Simulation summary

- rutile SnO$_{2}$, Y$_\text{Sn}$ center, charge 0, spin 1/2, about Cs symmetry, nucleus: O with 2 Sn at 2.14 to 2.15 Å and 1 Y at 2.38 Å, with the most spin: r²SCAN on HSE06 geometries (remark: in a test radical the isotropic part was over 25% off the all-electron value) isotropic part of the ¹⁷O hyperfine tensor -71.0 MHz, ¹⁷O anisotropic HFCC A$_{aniso}$ (A∥ = A$_{iso}$ + 2A_aniso) -93.8 MHz